Simulation summary

Crystal, Space group, System, Theory, Lattice constant a [Å], Lattice parameter c [Å], ρ [g/cm^3], Average nearest-neighbor distance [Å], min. S–1NN distance [Å], Longest S–neighbour distance in the first coordination sphere [Å], expt.
PbSn4S5 (lead tin sulfide), I4/mmm, -2% [001] uniaxial strain, DFT (PBEsol), 4.089, 28.29, 5.913, 2.802, 2.777, 2.893, "unstrained PbSn4S5 (montesite): density = 5.66 g/cm³ (natural, massive; species status uncertain)"